## SiGe [F-43m], recoiling Ge atom, bonded to 4 Si, 144-atom cell at 0 K, kicked along [-0.08 -1 -0.75], 33° from pointing at a bonded neighbour, on a line that passes 0.6 Å from the Ge atom 3.9 Å ahead, one trajectory after a recoil of 17.2 eV
r2SCAN molecular dynamics results
displacement of the primary knock-on atom from its lattice site at 663.88 fs: 1.17 Å

## aluminum nitride [P6_3mc, no. 186], knocked-on nitrogen atom, one trajectory in a 192-atom wurtzite supercell at 0 K, primary knock-on atom bound to 4 Al and given 15.7 eV of kinetic energy, impulse approx. 3° from [10-10] and 59° from aiming at a bonded neighbour, launch line offset 0.5 Å from the Al atom 3.6 Å ahead
r2SCAN molecular dynamics results
displacement of the primary knock-on atom from its lattice site at 27.25 fs: 2.40 Å
displacement of the primary knock-on atom from its lattice site at 39.06 fs: 2.57 Å
displacement of the primary knock-on atom from its lattice site at 58.83 fs: 2.49 Å
displacement of the primary knock-on atom from its lattice site at 88.91 fs: 2.79 Å
displacement of the primary knock-on atom from its lattice site at 132.01 fs: 3.06 Å
displacement of the primary knock-on atom from its lattice site at 196.1 fs: 2.99 Å

## SiO2, recoiling O atom, α-quartz structure, bonded to 2 Si, 180-atom cell at 0 K, kicked about 3° off [11-20], 22° from pointing at a bonded neighbour, on a line that passes 0.3 Å from the O atom 4.9 Å ahead, one trajectory after a recoil of 39.1 eV
r2SCAN molecular dynamics results
displacement of the primary knock-on atom from its lattice site at 27.45 fs: 2.84 Å
displacement of the primary knock-on atom from its lattice site at 41.8 fs: 3.83 Å
displacement of the primary knock-on atom from its lattice site at 63.34 fs: 4.38 Å
displacement of the primary knock-on atom from its lattice site at 93.04 fs: 4.31 Å
displacement of the primary knock-on atom from its lattice site at 138.47 fs: 4.39 Å
displacement of the primary knock-on atom from its lattice site at 207.78 fs: 4.88 Å

## silicon carbide [F-43m, no. 216], knocked-on carbon atom, 22.6 eV PKA bonded to 4 Si, 184-atom supercell, 0 K, recoil along [1 0.08 0.09], 55° from the direction to a bonded neighbor, impact parameter 0.5 Å relative to the C atom 4.3 Å ahead, single trajectory
r2SCAN molecular dynamics results
displacement of the primary knock-on atom from its lattice site at 24.09 fs: 2.75 Å
displacement of the primary knock-on atom from its lattice site at 35.84 fs: 3.17 Å
displacement of the primary knock-on atom from its lattice site at 53.47 fs: 3.47 Å
displacement of the primary knock-on atom from its lattice site at 81.38 fs: 4.44 Å
displacement of the primary knock-on atom from its lattice site at 120.21 fs: 4.29 Å
displacement of the primary knock-on atom from its lattice site at 181.32 fs: 4.14 Å

## gallium arsenide [F-43m, no. 216], knocked-on arsenic atom, PKA bonded to 4 Ga, 144-atom supercell, T = 0 K, recoil about 3° off [-1-1-1] and 3° from the direction to a bonded neighbor, impact parameter 0.1 Å with the Ga atom 2.5 Å ahead, single trajectory at a PKA energy of 10.9 eV
r2SCAN molecular dynamics results
displacement of the primary knock-on atom from its lattice site at 61.81 fs: 0.53 Å
displacement of the primary knock-on atom from its lattice site at 89.45 fs: 0.15 Å
displacement of the primary knock-on atom from its lattice site at 136.28 fs: 0.08 Å
displacement of the primary knock-on atom from its lattice site at 203.78 fs: 0.10 Å
displacement of the primary knock-on atom from its lattice site at 301.28 fs: 0.48 Å
displacement of the primary knock-on atom from its lattice site at 451.28 fs: 0.32 Å

## carbon [Fd-3m, no. 227], knocked-on carbon atom, PKA bonded to 4 C, 184-atom supercell, T = 0 K, recoil about 3° off [111] and 3° from the direction to a bonded neighbor, impact parameter 0.1 Å with the C atom 1.5 Å ahead, single trajectory at a PKA energy of 35.7 eV
r2SCAN molecular dynamics results
displacement of the primary knock-on atom from its lattice site at 23.73 fs: 0.58 Å
displacement of the primary knock-on atom from its lattice site at 35.57 fs: 0.61 Å
displacement of the primary knock-on atom from its lattice site at 54.54 fs: 0.31 Å
displacement of the primary knock-on atom from its lattice site at 81.93 fs: 0.18 Å
displacement of the primary knock-on atom from its lattice site at 121.56 fs: 0.06 Å

## silicon [Fd-3m, no. 227], knocked-on silicon atom, 144-atom simulation box at 0 K, one trajectory at recoil energy 14.3 eV, 4 bonded Si neighbours, knock-on along [0.84 -0.49 -1] at 15° to the direction towards one of them, Si atom 2.3 Å forward along the recoil axis and 0.6 Å off it
r2SCAN molecular dynamics results
displacement of the primary knock-on atom from its lattice site at 3.43 fs: 0.34 Å
displacement of the primary knock-on atom from its lattice site at 5.83 fs: 0.56 Å
displacement of the primary knock-on atom from its lattice site at 8.54 fs: 0.77 Å
displacement of the primary knock-on atom from its lattice site at 12.2 fs: 0.96 Å
displacement of the primary knock-on atom from its lattice site at 17.53 fs: 1.08 Å
displacement of the primary knock-on atom from its lattice site at 25.08 fs: 1.17 Å

## silicon nitride, knocked-on nitrogen atom, β-Si3N4, 182-atom supercell, T = 0 K, single 46.9 eV recoil event, site not on a 3-fold axis, coordinated by 3 Si, initial velocity ≈3° from directly toward one bonded atom, 3° from the vector to a bonded atom and 90° from [0001], Si lying 1.7 Å along and 0.1 Å off the recoil line
r2SCAN molecular dynamics results
displacement of the primary knock-on atom from its lattice site at 26.1 fs: 1.42 Å
displacement of the primary knock-on atom from its lattice site at 38.65 fs: 1.71 Å
displacement of the primary knock-on atom from its lattice site at 59.4 fs: 0.83 Å
displacement of the primary knock-on atom from its lattice site at 86.71 fs: 0.98 Å
displacement of the primary knock-on atom from its lattice site at 129.64 fs: 0.39 Å
displacement of the primary knock-on atom from its lattice site at 195.66 fs: 0.41 Å